DFT results

At the HSE06@PBE level, ZrPtSe4 [P2/c] (+1% biaxial strain in the (100) plane, other dimensions held) shows a calculated lowest direct band-gap energy E_dir of 0.883 eV.

According to AM05, lithium scandium tetrafluoride [R-3m, rhombohedral] (at 2.5 GPa) has a calculated lowest direct band-gap energy E_dir of 5.995 eV.